First-principles data

r2SCAN meta-GGA predicts that W2MoO9 (tungsten molybdenum oxide) in Cmmm has a formation energy per atom of -2.16 eV/atom.